First-principles data

crystal & symmetry & system & method & result \\
\hline
Mg$_{2}$Zn$_{3}$Te$_{5}$ & No. 119 & neutral Zn vacancy (site 1 of 2), 30-atom cell, μ$_{i}$ = μ$_{i}$(pure element) & PET-OMat-S+D3(BJ) (machine-learned potential) & ΔE$_{f}$ 2.2 eV \\
Zr$_{3}$S$_{2}$Te$_{3}$Se & No. 1 & - & rev-vdW-DF2 & E$_{f}$ -1.2 eV atom⁻¹ \\
(11$\bar{2}$0)-oriented Ti$_{4}$BiN$_{2}$S surface & No. 187 & film thickness 8.0 Å & BEEF-vdW & E$_{vac}$ − E$_{F}$ 4.0 eV \\
MgYAl$_{4}$ & - & (100)-oriented slab, film thickness ca. 9 Å, Miller–Bravais indices {11-20} in the underlying hexagonal lattice & r2SCAN & density of states within about 0.2 eV of the Fermi energy 0.464 states/eV per atom \\
Ba$_{3}$Pd$_{3}$Cu & - & (001)-oriented slab, thickness ≈ 15 Å, indices referred to the ordered cell, Rh substituted for the outermost Pd & optB88-vdW & E$_{vac}$ − E$_{F}$ 1.6 eV \\
TiPd7 & I4/mmm & - & PBEsol & K$_{0}$ 203 GPa \\
(10$\bar{1}$0)-oriented LaCuGa surface & No. 189 & film thickness 18.2 Å & HSE06 & calculated band gap E$_{g}$ 0.0 eV \\
AuAlClBr$_{3}$ & No. 1 & - & PET-OMAD-S+D3(BJ) (machine-learned potential) & K$_{0}$ 13 GPa \\
LuGe$_{2}$TaO$_{8}$ & No. 82 & neutral O vacancy (site 2 of 2), periodic cell with 24 atoms & HSE12 & calculated widest band gap in the vicinity of the Fermi level 3.793 eV; calculated electronic gap between occupied and empty levels 3.793 eV \\
(100)-oriented melilite-type Ba$_{2}$CuGe$_{2}$O$_{7}$ surface & - & film thickness 8.5 Å & HISS & calculated band gap E$_{g}$ 3.1 eV \\
(11$\bar{2}$0)-oriented Mg$_{2}$Zn$_{3}$S$_{3}$Te$_{2}$ surface & No. 160 & film thickness 8.2 Å & r2SCAN & electron affinity (EA) 3.1 eV \\
YScN$_{2}$ & No. 12 & O substituting for N (next to 5 Sc and 1 Y), substitution level 1/16 & HSE06 & calculated widest band gap in the vicinity of the Fermi level 1.049 eV; calculated electronic gap between occupied and empty levels 0.000 eV \\
tetragonal CeRu4Sn6 & I-42m & - & PBEsol & E$_{f}$ -0.4 eV atom⁻¹ \\
(10$\bar{1}$0)-oriented Mg$_{3}$La$_{3}$Au$_{2}$In surface & No. 189 & film thickness 13.1 Å & MS-B86bl & E$_{vac}$ − E$_{F}$ 2.6 eV \\
Ba3SrPt4In8 & Cm & - & SevenNet-l3i5 (machine-learned potential) & E$_{f}$ -0.7 eV atom⁻¹ \\
V$_{6}$RhCo & No. 200 & Ir substituting for Co, substitution level 1/4 & r2SCAN & density of states within about 0.4 eV of the Fermi energy 0.897 states/eV per atom \\